First-principles data

PBE0-D3(BJ) on r2SCAN+rVV10 geometries predicts that the reaction Ta-O + H2S → Ta-SH + H-O of one molecule with one Ta-O bond in Ta₂O₅ glass (attack at the Ta of one TaO6 unit, 2.02 Å bond taken as typical, leaving O shared by 2 Ta with a bridging angle of 167°) (remark: a learned potential made the glass; the attacked bond doesn't fully break) has a computed gap of the cell at Γ (at the transition state) of 4.34 eV and a computed gap of the cell at Γ (in the product) of 4.72 eV. transition-state theory on ωB97M-V//PBE0-D3(BJ) gives the gas-phase reaction Al(Me-amd)3 + H2O → Al(OH)(Me-amd)2 + HMe-amd (Me-amd: N,N'-dimethylacetamidinato) (remark: not checked against measurements; the saddle lies below the separated products; the reactants first form a complex; the barrier from the reactants' complex may be much higher) a log10 of the rate per molecule in s⁻¹ under 100 Pa of the co-reactant (200 °C) of 3.1, a log10 of the rate per molecule in s⁻¹ under 100 Pa of the co-reactant (300 °C) of 2.8 and a log10 of the rate per molecule in s⁻¹ under 100 Pa of the co-reactant (400 °C) of 2.6. RPBE//rev-vdW-DF2 gives SiFI adsorbed on tetragonal MoSi₂(110) with mixed Mo/Si termination (remark: the same calculation in rev-vdW-DF2 missed its lab check; some starts fell apart, so it may be short-lived) a formation energy (against HF(g), SiH4(g), HI(g) and H2(g)) of -2.24 eV. hybrid DFT (HSE06) gives the C(O)-Liᵢ associate in monoclinic HfO₂ (P2₁/c) (charge 0, spin 1/2, on the O site with 4 Hf at a mean 2.20 Å, about C1 symmetry, nucleus: Li with 4 O at 1.83 to 2.16 Å, 1 C at 2.09 Å and 2 Hf at 2.44 to 2.55 Å, part of the defect, 2.09 Å from the atom with the most spin) an isotropic ⁷Li hyperfine coupling a of -3.97 MHz, an axial ⁷Li hyperfine coupling b (A∥ = a + 2b) of 1.73 MHz, a quadrupole coupling eQVzz/h of ⁷Li of 0.16 MHz, a net spin on the atom (in its Voronoi cell) of -0.001 electrons, a net s spin on the atom (in its PAW sphere) of -0.001 electrons and a net p spin on the atom (in its PAW sphere) of -0.001 electrons. RPBE-D3//r2SCAN+rVV10 gives SiHCl₃ adsorbed on 4H-SiC(0001) with monolayer H termination of the top Si atoms (adsorbed as the whole molecule, 1.02 per square nanometre) (remark: not checked against measurements) an adsorption energy (negative if bound) of -0.30 eV. r2SCAN+rVV10//rev-vdW-DF2 predicts that NO on acac-precovered Rh(111) (1.9 acac/nm²) (1.57 nm² cell, acac: acetylacetonate) (remark: the same calculation in rev-vdW-DF2 missed its lab check on clean surfaces; the slab's lower magnetic state isn't used; the clean surface's cell may differ in width) has a change in adsorption energy from the clean surface (positive if weaker) of -0.07 eV. DFT (r2SCAN) predicts that an O atom (bonded to 2 Hf at 2.02 to 2.05 Å and 1 Y at 2.27 Å; bonded to the added Y; 4.8 Å into the monoclinic HfO2(001) from the electrode's outer plane) at Y on Hf's site (2.9 Å into the monoclinic HfO2(001) from the electrode's outer plane) in a stack of monoclinic HfO2(001) between Ti3AlC(001) electrodes (remark: one small model of the interface; the stack's own moments are left out) has a Bader charge of O (ground state) of -1.35 e and a gain of electrons on the atom with a core hole (in the bands within about 1 eV of the Fermi level) of 0.00. PBEsol ΔSCF on HSE06 geometries gives an added O atom (bonded to 1 Al at 1.77 Å and 2 Ga at 1.97 to 2.01 Å; 0.8 Å into the amorphous InGa3Zn2O8 from the interface) at interstitial O (charge -2; 0.8 Å into the amorphous InGa3Zn2O8 from the interface) in a stack of a-Al₂O₃/a-InGa₃Zn₂O₈ stack (remark: atoms' shifts narrowly missed their lab check; one small model of the interface; includes a wider rearrangement of the stack; atoms move off their sites) a core-level O 1s binding-energy shift (relative to the mean line inside the amorphous InGa3Zn2O8 without the defect) of -0.69 eV, an initial-state part of the O 1s shift (relative to the mean line inside the amorphous InGa3Zn2O8 without the defect) of -1.04 eV and a final-state (screening) part of the O 1s shift (relative to the mean line inside the amorphous InGa3Zn2O8 without the defect) of 0.35 eV. DD-RSH-CAM gives a Na(Ga) center in GaAl₃P₄ (P-43m) (chemically ordered alloy) a transition level above valence band (0/-1) of 0.74 eV, a transition level below conduction band (0/-1) of 1.72 eV, a transition level above valence band (-1/-2) of 1.09 eV and a transition level below conduction band (-1/-2) of 1.37 eV. HSE06 on r2SCAN geometries gives a Ga atom (bonded to 5 O; 1.85 Å from the defect) at an O vacancy (charge 0; the missing O was bonded to 2 In and 2 Ga; nearest metals In at 1.8 Å, Ga at 1.8 Å, In at 2.1 Å, Ga at 2.3 Å and Ga at 3.7 Å) in amorphous In-Ga mixed oxide with a molar In-to-Ga ratio of 2:1 (remark: such values missed their lab check; a learned potential made the glass) a quadrupole coupling C_Q of ⁷¹Ga of 13.5 MHz. G0W0@ωB97X-D3(BJ)//ωB97X-D3(BJ) predicts that gaseous Se(SiMe3)F (name: fluoro(trimethylsilyl)selenium) (remark: not checked against measurements) has a binding energy of occupied level 12 (counted from the highest, with levels of like energy grouped) of 21.7 eV, a binding energy of occupied level 13 (counted from the highest, with levels of like energy grouped) of 22.5 eV, a binding energy of occupied level 14 (counted from the highest, with levels of like energy grouped) of 23.5 eV and a binding energy of occupied level 15 (counted from the highest, with levels of like energy grouped) of 35.8 eV. ωB97M-V/SMD//B3LYP-D4 with no outer waters predicts that [Ti(HPO₄)₂(OH)₂(H₂O)]²⁻ in aqueous solution (distorted octahedral, singlet, ligand bound by 3 phosphoryl O, protonated at phosphoryl O ×2; ligand, in any protonation state: phosphate) has a HOMO energy of -9.959 eV, a LUMO energy (may be a diffuse state) of 0.607 eV, a continuum solvation energy of -792.1 kJ/mol and a dipole moment (about the center of mass) of 9.70 D. rev-vdW-DF2 gives dissociation of adsorbed SiH₂Cl₂ into SiH₂Cl* and Cl* on Si-terminated CoSi₂(111) bearing 1.8 PF₃ per nm² (slab area 1.12 × 10⁻¹⁴ cm² per cell) (remark: not checked against measurements) a reaction energy (each species adsorbed separately) of -0.57 eV. DFT (r2SCAN) predicts that a near-interface V_Si at SiO₂/relaxed Si₀.₅Ge₀.₅(001) (1.8 Å into the Si0.5Ge0.5 from interface 2, at a site bonded to 1 Ge + 1 O + 2 Si) (remark: one site in one model; not converged with the cell's size; the same calculation in HSE06 missed its lab check) has an effective correlation energy U (charge -1) of 0.45 eV. HSE06 on r2SCAN geometries predicts that an O atom (bonded to 2 In and 2 Zn; to 3 In and 1 Zn without the defect; 3.65 Å from the defect) at interstitial H (charge -1; as a hydroxyl; nearest metals In at 2.6 Å, In at 2.7 Å, In at 2.7 Å, In at 3.0 Å and In at 3.1 Å) in amorphous In-Zn oxide (In:Zn = 5:1) (remark: such values missed their lab check; a learned potential made the glass; it may ionize in a larger cell; metals trap two of the electrons, and in HSE06 such forms are almost never as stable as charge +1; includes a lasting rearrangement of the glass) has a quadrupole coupling C_Q of ¹⁷O of 2.06 MHz. r2SCAN with HSE06 band edges predicts that interstitial Pt in Ta3N5 (Cmcm) (with chemical potentials relative to the elements of -0.46 eV for Pt) (remark: a lower state may be missing; not checked against measurements) has a formation energy with Fermi level at valence band top (charge +4) of -0.91 eV, a formation energy with Fermi level at valence band top (charge +3) of -0.40 eV, a formation energy with Fermi level at valence band top (charge +2) of -0.70 eV, a formation energy with Fermi level at valence band top (charge +1) of 0.98 eV, a formation energy with Fermi level at valence band top (charge 0) of 2.15 eV and a formation energy with Fermi level in mid gap of 1.57 eV.